Calculated properties

potassium indium telluride (KInTe2) (I4/mcm, #140), (100) surface, 8.6 Å film | PET-OMAD-S (machine-learned potential) | γ_surf 0.16 J/m^2
calcium tantalum nitride (CaTaN2) (R-3m, #166), (11-20) surface, 9.4 Å film | r2SCAN meta-GGA | average nearest-neighbor distance 2.127 angstrom | z_max − z_min of the slab's atomic positions 8.416 angstrom | minimum distance between any two atoms 1.999 angstrom